| compound | symmetry | case | functional | remark | result |
|---|---|---|---|---|---|
| Ir11Ni | P-6m2 | - | PET-OMat-S (machine-learned potential) | - | Voigt–Reuss–Hill shear modulus 120.6 GPa; E_VRH 321.7 GPa; elastic constant C11 545.5 GPa; elastic constant C12 214.3 GPa; elastic constant C13 211.4 GPa; elastic constant C33 538.2 GPa |
| TiSi2O6 | C2 | +0.75% biaxial strain in the (001) plane | rigid-ion Morse (force field) | without LO-TO splitting | ω_max(Γ) 1033 cm-1 |